DFT results

triclinic Mg$_{3}$NbO$_{5}$ (P1)
functional: r²SCAN
formation energy per atom: -2.9 eV/atom

Mg (Fm-3m), no spin
functional: r²SCAN
formation energy per atom: 0.0 eV/atom

YNbO3 (Pnma)
functional: r²SCAN
formation energy per atom: -3.3 eV/atom

orthorhombic H$_{2}$Mg$_{4}$O$_{9}$Si$_{2}$ (Imm2)
functional: r²SCAN+rVV10
formation energy per atom: -2.7 eV/atom